PBEsol gives MgAl2SnO6 (R32) (at 12 GPa) a V/N of 9 Å^3/atom.
PET-OMat-S (machine-learned potential) gives Ag3Cu2NiSb2 (Amm2) (remark: doubtful: it relaxed to a cell whose proportions differ from the given one's by over 8%) a lowest Γ-point phonon frequency excluding acoustic modes (imaginary reported as negative) of 18.94 cm⁻¹.
PET-OMAD-S+D3(BJ) (machine-learned potential) predicts that Ga5AlN6 (P3m1) has an E_f of -0.8 eV atom⁻¹.
PBEsol predicts that tetragonal yttrium iron silicide (YFeSi) (P4/nmm) has a density of states within about 0.2 eV of the Fermi energy of 0.897 states/eV per atom.
PBEsol predicts that rhombohedral CdO₃Ti (ε_biax = +2% in the (0001) plane, all other strains zero) has an average nearest-neighbor distance of 1.970 angstrom, a minimum first-shell coordination distance d_min of Cd of 2.254 angstrom and a longest Cd bond length in the first coordination shell of 2.450 angstrom.
LDA predicts that Ir3Co3Al2 (P-6m2) has a density of states within about 0.2 eV of the Fermi energy of 1.402 states/eV per atom, a spin polarization near the Fermi level of -26.47 % and a maximum spin magnetic moment on a single atom of 0.498 Bohr magnetons.
PBE gives cubic yttrium iron sulfide (YFeS₃) (Pm3̄m) (remark: doubtful) a magnetic moment per atom of 0.5 μB per atom.
PBEsol predicts that ScZnAlC2 (P-4m2) (at 12 GPa) (remark: without LO-TO splitting) has a top zone-centre optical mode of 619 cm⁻¹.
PBE gives hexagonal tungsten platinum sulfide (WPtS₄) (P6̄m2) a density of states within about 0.2 eV of the Fermi energy of 0.519 states/eV per atom.
PW91 predicts that tetragonal sodium bismuth titanium oxide (NaBiTi₂O₆) (P4mm) (remark: doubtful) has a conduction-band effective mass of 1.05 m_e.
HSE06 gives monoclinic tungsten hafnium chromium nitride (WHf₅Cr₂N₈) (Cm) (remark: not the ground state) a maximum spin magnetic moment on a single atom of 2.221 Bohr magnetons.
PBEsol gives a 2D sheet of Ga₃NSb₂ a theoretical band gap Eg of 0.0 eV.
PBE gives Pt3NiGeSi3 (Pm) a density of states within about 0.2 eV of the Fermi energy of 0.296 states/eV per atom.
MACE-MPA-0+D3(BJ) (machine-learned potential) gives orthorhombic molybdenum chromium silicide (MoCr₂Si₆) (C222) (biaxial ε∥ = +0.5%, (010) plane) a strain energy of 1.047 meV/atom and a half-trace of the in-plane stress tensor (compression negative) of 2.710 GPa.
PBEsol predicts that ZrGeSiO6 (P2) has a theoretical band gap Eg of 4.4 eV.
r2SCAN gives MoV3O8 (Cm) (at 3 GPa) a V/N of 11 Å^3/atom.